RPBE//rev-vdW-DF2 run on reaction CH2NH2* → CH2* + NH2* on Si-terminated MnP-type RhSi(011) (axes b < a < c) (remark: not checked against measurements) finished: Δ_rE for separately adsorbed species = -0.46 eV
r2SCAN+rVV10 run on Ge(100)-(2×1), with one Cl on each dimer atom, etch step (*Ge)2(*GeCl)GeCl + H2O(g) + H2O(g) → (*Ge)2(*GeCl)Ge(OH) + HCl(g) + H2O(g) (H2O replacing Cl, with a second H2O as the proton's relay), 1.28 nm² cell (remark: its k-points omit Γ, so the gap may be too wide) finished: pre-reaction highest occupied energy level of the slab with respect to vacuum = -6.41 eV, slab conduction band minimum (CBM) including surface states, relative to vacuum, before reaction = -5.10 eV, E_HOMO − E_vac of the slab (after the step, any gaseous product desorbed) = -6.32 eV, vacuum-referenced energy of the slab's lowest unoccupied state after reaction and desorption of any volatile product = -4.99 eV
DFT (r2SCAN) run on amorphous ternary oxide containing indium and gallium in a mole ratio of 3 to 1, In atom (bonded to 6 O; 3.53 Å from the defect) at an O vacancy holding two H (charge 0; as two H on metals; the missing O was bonded to 2 In and 2 Ga; nearest metals Ga at 2.1 Å, In at 2.1 Å, Ga at 2.2 Å, In at 2.5 Å and Ga at 3.3 Å) (remark: not checked against measurements; a learned potential made the glass; with the core hole its sign may differ) finished: In 1s BE shift (initial state only) vs. mean In BE of the defect-free film = -0.31 eV, ΔE_B(In 1s, initial state) with respect to the same site in the defect-free cell = -0.02 eV
rev-vdW-DF2 run on surface reaction SiBr2Cl(a) → SiBr2(a) + Cl(a) on the Si termination of TiSi(210) (unit cell axes b < c < a) (remark: this method missed its lab check) finished: intrinsic activation energy of the surface step, from the adsorbed reactant = 0.18 eV
r2SCAN+rVV10//rev-vdW-DF2 run on reaction CH3N* → CH2N* + H* on Si-terminated ZrSi2(021) (axes c < a < b) (remark: not checked against measurements) finished: Δ_rE for separately adsorbed species = 0.21 eV
DFT (r2SCAN) run on β-gallium oxide (C2/m), gallium-site iron, 4i lattice site, nearest-neighbour shell of 6 O atoms, mean separation 2.00 Å finished: Bader charge on Fe for defect charge state q = +2 = 1.99 e, Bader charge on Fe for defect charge state q = 0 = 1.90 e, Bader charge on Fe for defect charge state q = -1 = 1.46 e
CCSD(T)//PBE0-D3(BJ) run on the gas-phase reaction ZrCl3(Me-amd) → ZrCl3 + Me-amd, Me-amd: N,N'-dimethylacetamidinato (remark: not checked against measurements; the program warned about an electronic state) finished: bond dissociation enthalpy at 298 K = 482.9 kJ mol⁻¹
r2SCAN+SOC run on Cu3Au-type ScIr3 (remark: not checked against measurements) finished: λ_ep = 0.792, λ_tr = 0.765, logarithmic mean phonon energy, ω_log = 14.3 meV